DFT results

wurtzite GaN in P63mc, Cd on Ga's site next to Ge on Ga's site, charge +1, spin 1/2, about C1 symmetry, nucleus: Ga with 4 N at 1.93 to 1.95 Å, 1.95 Å from the atom with the most spin, the lower in isotropic coupling's size of 2 such / PBEsol on HSE06 geometries (remark: the isotropic part lacks core polarization) / isotropic hyperfine parameter a(⁶⁹Ga) -44.0 MHz / b(⁶⁹Ga) (axial hf term, A∥ = a + 2b) 1.93 MHz
BCl2 adsorbed on the Rh(100) surface / RPBE//rev-vdW-DF2 (remark: the same calculation in rev-vdW-DF2 missed its lab check; some starts fell apart, so it may be short-lived) / E_f [HCl(g)/BH3(g)/H2(g) reference] -2.41 eV
NH3-assisted hydrolysis of the Ge–Ge bond in the germanium cluster model GeH(OH)2-GeH3 in aqueous solution, microsolvated by 3 extra waters, 1 mol/L etchant, associative route / LC-ωPBE-D3(BJ)/SMD//B3LYP-D4 (remark: this method missed its lab check; ωB97M-V's barriers for Ge and SiGe are far above those from measured etch rates) / activation free energy at 25 °C (largest rise from the reactants or any earlier minimum) 114.1 kJ/mol / log10 of the Eyring rate constant per bond (s⁻¹) at 25 °C and 1 M etchant -7.2
interstitial H in amorphous In-Mg-O with an In/Mg atomic ratio of 5/1, avg. over sites / DFT-r2SCAN (remark: a learned potential made the glass; not checked against measurements; some of its traps are shallow in r2SCAN, and may ionise in a larger cell) / relative energy of OH beside two trapped electrons with respect to the hydride (q = -1) -0.38 eV
RuF5(ads) → RuF4(ads) + F(ads) on RuAl(100) (Al termination, H precoverage 14.9 nm⁻²), slab area 1.07 × 10⁻¹⁴ cm² per cell / optB88-vdW//rev-vdW-DF2 (remark: the same calculation in rev-vdW-DF2 missed its lab check on clean surfaces' barriers; the layer rearranges into a higher form than its reference, and a lower one may exist; the clean surface's value is doubtful) / TS energy shift, covered minus clean surface, gas-referenced -0.07 eV
gas-phase conversion of Sb(N(CH3)2)3 to Sb(N(CH3)2)2(SiH3) by SiH4 with elimination of HN(CH3)2 / ωB97X-D3(BJ) / new Sb–Si bond length in the first product 2.55 Å / Sb–Si Mayer bond order in the first product (new bond) 0.99 / partial atomic charge (Hirshfeld) on Sb in product 1 0.31 e / new H–N bond length in the second product 1.01 Å / MBO(H–N) for the new bond in the second product 0.98
reaction ZrCpCl3(g) + 3 SiH2I2(g) → ZrSi2(s) + CpH(g) + SiI4(g) + 3 HCl(g) + 2 HI(g) / rev-vdW-DF2 (remark: this method missed its lab check, putting depositions too far uphill) / electronic energy change of the reaction, ΔE 4.50 eV / reaction free energy ΔG(T = 200 °C, pi = 1 bar for each gas) 2.85 eV / reaction free energy ΔG(T = 300 °C, pi = 1 bar for each gas) 2.53 eV / reaction free energy ΔG(T = 400 °C, pi = 1 bar for each gas) 2.21 eV
H* on Si-terminated IrSi(011) (b < a < c) pre-covered with 19.1 Ir nm⁻², lateral cell area: 1.57 nm² / rev-vdW-DF2 / d_min(H–Ir), adsorbate H to surface Ir 1.58 Å